We ran r2SCAN on tetragonal Li₈Hg (I4/mmm, tetragonal) and found that its formation energy is -0.1 eV per atom.

When hexagonal Hf₆MnAs₂ (P6̄2m, hexagonal) is calculated with PET-OMat-S (machine-learned potential), the elastic stiffness constant C44 is 78.70 GPa, the Poisson's ratio ν_H in the Hill approximation is 0.301, the longitudinal wave speed c_L in a polycrystal is 4.084 km/s, the transverse elastic wave velocity in the polycrystal is 2.178 km/s and the θ_D from elastic constants is 271.9 K.

When IrSi (Pm-3m) is calculated with PBEsol, the electronic DOS in a window of about ±0.2 eV centered on the Fermi energy is 1.157 states/eV per atom and the mean Fermi velocity ⟨v_F⟩ is 3.212 10⁵ m/s.

When tetragonal MgFeO₂ (P4/mmm, tetragonal) is calculated with r2SCAN, the magnetic moment is 1.0 Bohr magnetons per atom.

We ran r2SCAN on CrRu2Ir6 (C2/m) (-0.8% biaxial strain in the (001) plane) and found that its electronic DOS in a window of about ±0.2 eV centered on the Fermi energy is 0.853 states/eV per atom, its energy relative to the unstrained structure is 4.167 meV atom⁻¹ and its average of the two in-plane principal stresses (tension taken as positive) is -6.149 GPa.

We ran PBEsol on monoclinic IrNi₅ (C2/m, monoclinic) (+0.8% uniaxial deformation along [001]) and found that its electronic DOS in a window of about ±0.2 eV centered on the Fermi energy is 1.750 states/eV per atom, its near-E_F spin polarization is -32.43 %, its maximum spin magnetic moment on a single atom is 0.580 μB, its energy relative to the unstrained structure is 0.606 meV atom⁻¹ and its uniaxial normal stress (compression negative) is 2.266 GPa.

We ran PET-OMat-S (machine-learned potential) on VAu (R-3m) and found that its cell volume per atom is 16 Å³/atom.

When orthorhombic ZrO₅ (Cmcm, orthorhombic) is calculated with MVS, the electronic DOS in a window of about ±0.4 eV centered on the Fermi energy is 0.757 states/eV per atom.

We ran PET-MAD-S 1.6+D3(BJ) (machine-learned potential) on Hg3Zn3Se4Te2 (Cm) and found that its bulk modulus K is 51 GPa.

We ran HSE06 on Hf2V2SiGe (I4mm) and found that its electronic DOS in a window of about ±0.2 eV centered on the Fermi energy is 0.343 states/eV per atom.

When tetragonal CsTlSe (P4/nmm, tetragonal) is calculated with r2SCAN, the lowest photon energy hν with α ≥ 10 μm⁻¹ is 2.796 eV, the optical reflectivity at a wavelength of 589 nm is 24.07 %, the refractive index at 589 nm is 2.898, the k at 589 nm is 0.265, the refractive index at 193 nm is 1.299 and the k at 193 nm is 0.860.

We ran r²SCAN+rVV10 on trigonal CSe₂ (P3̄m1, trigonal) and found that its electronic DOS in a window of about ±0.4 eV centered on the Fermi energy is 0.537 states/eV per atom and its relative energy vs. the P42/mnm polymorph is 744.6 meV atom⁻¹.